Computed values

HSE06@PBE run on H4NF-I finished: computed widest band gap in the vicinity of the Fermi level = 8.017 eV, computed occupied-unoccupied gap = 8.017 eV
DFT-LDA run on orthorhombic Br2 Cr1 Ga1 S2 in Pmm2, ultrathin sheet, 2 layers finished: magnetization M = 0.50 μB/atom
DFT-LDA run on rhombohedral Al5 As3 P1 Sb1 in R3m, (11-20) surface plane, 8.1 Å film finished: ionization potential = 5.21 eV
PET-OMat-S (machine-learned potential) run on orthorhombic C1 N3 Ti8 in Cmmm (remark: without LO-TO splitting) finished: highest-frequency Γ mode without LO–TO splitting = 665 1/cm
DFT (PBE) run on cubic Na in Pm-3n, (001) surface plane, 14.1 Å film finished: distance between the top and bottom atomic planes of the slab = 13.54 angstrom
DFT-LDA run on Al2CTe in R3m, Cd substituting for Al (4-fold site), 1 in 32 (remark: doubtful: it includes the strain energy of another functional's geometry) finished: energy of substitution = 1.41 eV
BLYP run on Ca2BiNbO6 in Amm2 finished: computed widest band gap in the vicinity of the Fermi level = 3.220 eV, computed occupied-unoccupied gap = 3.220 eV
r²SCAN+D3(BJ) run on In3Ga2P3As2 in R3m (remark: doubtful: it includes the strain energy of another functional's geometry) finished: enthalpy of formation = -0.37 eV per atom